Task: estimate the r2SCAN result for rhombohedral Cr3Mn3Se8 [R-3m, No. 166].
Answer: plasma frequency 1.34 eV, rms Fermi velocity 2.80 ×10⁵ m/s, resistivity times mean free path 88.1 ×10⁻¹⁶ Ω m², lowest plasma frequency 0.93 eV, highest plasma frequency 1.50 eV and resistivity times mean free path along best axis 70.7 ×10⁻¹⁶ Ω m²

Task: estimate the r2SCAN result for tetragonal AgBa2Pd4Sn3 [P-4m2, No. 115].
Answer: interband ε2 (0.5 eV) 73, interband ε2 (0.75 eV) 45, interband ε2 (1 eV) 23, interband ε2 (1.25 eV) 19, interband ε2 (1.5 eV) 14 and interband ε2 (2 eV) 8.5

Q: What does r2SCAN give for cubic Pd3V [Pm-3m, No. 221]?
A: The nearest neighbours (V–Pd) is 2.74 Å.

Task: estimate the r2SCAN result for orthorhombic Ga3MgRh2 [Cmmm, No. 65].
Answer: electrons per atom (filled shells, Rh 4d) 8.5, band centre from the Fermi level (filled shells, Rh 4d) -3.20 eV, electrons per atom (filled shells, Ga 4s) 1.1, band centre from the Fermi level (filled shells, Ga 4s) -7.22 eV, electrons per atom (filled shells, Ga 4p) 2.1 and band centre from the Fermi level (filled shells, Ga 4p) -3.94 eV

Q: What does r2SCAN+U give for trigonal O9PuRb3U2 [P3m1, No. 156]?
A: The volume is 16 Å³/atom.

Task: estimate the r2SCAN shifted to the HSE06 gap result for orthorhombic N8Si5Sr2 [Pmn2_1, No. 31].
Answer: refractive index at 589 nm (along a) 2.05, refractive index at 589 nm (along b) 2.08 and refractive index at 589 nm (along c) 2.05

Task: estimate the r2SCAN result for orthorhombic In2MgSr [Cmcm, No. 63].
Answer: wavelength (dip in reflectance) 500 nm and reflectance (dip in reflectance) 58 %

Task: estimate the r2SCAN+U result for monoclinic CrMnO6Y2 [P2_1/c, No. 14].
Answer: electron density of states mass 13 m_e, effective density of conduction states at 300 K 1.1e+21 per cm³, distance to the next conduction band of its spin 0.07 eV, hole mass 3.0 m_e, hole density of states mass 5.5 m_e and effective density of valence states at 300 K 3.2e+20 per cm³

Q: What does r2SCAN+rVV10 give for rhombohedral Ge4SeSnTe4 [R3m, No. 160]?
A: The mean Bader charge (Sn) is 0.82 e, the mean Bader charge (Ge) is 0.42 e, the mean Bader charge (Te) is -0.42 e and the mean Bader charge (Se) is -0.80 e.

Q: What does r2SCAN give for cubic CSb2Sc6 [Fm-3m, No. 225]?
A: The field gradient Vzz (Sc) is -8.36 ×10²¹ V/m², the field gradient's asymmetry (Sc) is 0.00, the quadrupole coupling size (Sc) is 44.5 MHz, the highest NQR line (Sc) is 9.53 MHz, the field gradient Vzz (C) is 0.00 ×10²¹ V/m² and the field gradient Vzz (Sb) is 0.00 ×10²¹ V/m².

Q: What does r2SCAN give for cubic BIr6Mg2 [Fm-3m, No. 225]?
A: The elastic constant (C11) is 386 GPa, the elastic constant (C12) is 187 GPa and the elastic constant (C44) is 116 GPa.

Q: What does r2SCAN+U give for tetragonal chromium(IV) fluoride [I4_1md, No. 109]?
A: The electron density of states mass is 21 m_e, the effective density of conduction states at 300 K is 2.3e+21 per cm³, the distance to the next conduction band of its spin is 1.28 eV, the hole mass is 9.4 m_e, the hole density of states mass is 8.2 m_e and the effective density of valence states at 300 K is 5.9e+20 per cm³.

Q: What does r2SCAN+rVV10 give for tetragonal Ca4Se5Y [I4/m, No. 87]?
A: The resistivity times mean free path along worst axis is 39.3 ×10⁻¹⁶ Ω m².

Q: What does r2SCAN+rVV10 give for triclinic Cl10Gd6Ru [P-1, No. 2]?
A: The electron density of states mass is 8.9 m_e, the effective density of conduction states at 300 K is 6.6e+20 per cm³, the distance to the next conduction band of its spin is 0.00 eV, the hole mass is 14 m_e, the hole density of states mass is 9.5 m_e and the effective density of valence states at 300 K is 7.3e+20 per cm³.

Q: What does r2SCAN give for tetragonal GePt5Si [P4/mmm, No. 123]?
A: The interband ε2 (3 eV) is 18 and the interband ε2 (5 eV) is 8.0.

Task: estimate the r2SCAN result for cubic GaNi4Zr [F-43m, No. 216].
Answer: states at the Fermi level per eV per atom of its element (Zr 4d) 0.45, states at the Fermi level per eV per atom of its element (Ni 3d) 0.79, states at the Fermi level per eV per atom of its element (Ga 4s) 0.040 and states at the Fermi level per eV per atom of its element (Ga 4p) 0.56

Task: estimate the r2SCAN result for monoclinic AuGa3Mg3 [C2/m, No. 12].
Answer: reflectance (450 nm) 69 %, reflectance (550 nm) 65 %, reflectance (633 nm) 65 % and reflectance (650 nm) 65 %

Task: estimate the r2SCAN result for orthorhombic Au2Na2Zn [Immm, No. 71].
Answer: volume 21 Å³/atom

Task: estimate the HSE06 result for rhombohedral CuLa2O6Pd [R-3, No. 148].
Answer: theoretical least direct gap 1.19 eV

Task: estimate the r2SCAN+rVV10 result for monoclinic C12H14N8S2 [C2/c, No. 15].
Answer: mean Bader charge (C) 0.16 e, mean Bader charge (H) 0.08 e, mean Bader charge (N) -0.44 e and mean Bader charge (S) 0.24 e

Q: What does r2SCAN give for hexagonal GaPrZn [P6_3/mmc, No. 194]?
A: The quadrupole coupling size (Ga) is 11.6 MHz and the highest NQR line (Ga) is 5.82 MHz.

Task: estimate the r2SCAN result for tetragonal La4Pt [I4/m, No. 87].
Answer: absorption of a small sphere in water (400 to 700 nm) 20 μm²/μm³ and absorption of a small sphere in water (700 to 1350 nm) 4.1 μm²/μm³

Q: What does r2SCAN give for BaU2B2O10 [C2/m]?
A: The theoretical least direct gap with spin-orbit coupling is 1.92 eV.

Task: estimate the r2SCAN+rVV10 result for TiS2Cl2 [C2/m].
Answer: theoretical least direct gap 1.10 eV